Task: estimate the r2SCAN+rVV10 result for a full inhibitor layer of hexanethiol (bound by HexSH → C6H13S* + H*, opening a bond of the surface) on a-Si3N4 surface bearing 4.3 NH2 groups and 4.3 NH groups per nm² (grafting density 2.6 molecules/nm², 1.16 nm² simulation cell) (remark: one patch of a glass that a learned potential made; sensitive to the site; the slab has a lower form; this layer may not form).
Answer: largest gap diameter with the least tightly bound molecule missing 3.1 angstrom, projected vdW area of the molecules per unit surface area, overlaps counted once 0.83, widest opening diameter 3.3 angstrom and ⟨z_top⟩ of the adsorbed molecules relative to the surface 6.6 angstrom

Task: estimate the r2SCAN+rVV10 result for a full inhibitor layer of benzotriazole (bound by benzotriazole + OH* → C6H4N3* + H2O) on amorphous HfO2 film surface with an areal OH density of 6.7/nm² (grafting density 4.2 molecules/nm², 1.19 nm² simulation cell) (remark: one patch of a glass that a learned potential made).
Answer: largest gap diameter with the least tightly bound molecule missing 1.6 angstrom, projected vdW area of the molecules per unit surface area, overlaps counted once 0.95, widest opening diameter 1.5 angstrom and ⟨z_top⟩ of the adsorbed molecules relative to the surface 4.6 angstrom